DFT-LDA run on Mg-V co-doped wurtzite AlN with 4.17% Mg and 2.08% V on the cation sites, zero external stress, random alloy modelled by one Al45Mg2VN48 SQS (remark: the same calculation in r2SCAN+rVV10 missed its lab check) finished: electromechanical coupling factor kt² = 8.5 %
GGA-PBEsol run on wurtzite GaN with Sc on 25% of the cation sites, with the dopants filling whole columns along c, stress-free, Ga36Sc12N48 cell (remark: not checked against measurements) finished: electromechanical coupling factor kt² = 5.6 %
r2SCAN+rVV10 run on wurtzite GaN alloyed with Lu at 8.33% of the cation sites, (0001) thin film under +2% biaxial strain, one quasirandom Ga44Lu4N48 supercell (remark: not checked against measurements) finished: electromechanical coupling factor kt² = 5.8 %
GGA-PBEsol run on wurtzite Al0.75Sc0.25N alloyed with Ga at 8.33% of the cation sites, (0001) thin film under -2% biaxial strain, one quasirandom Al32Sc12Ga4N48 supercell (remark: the same calculation in r2SCAN+rVV10 missed its lab check) finished: electromechanical coupling factor kt² = 8.0 %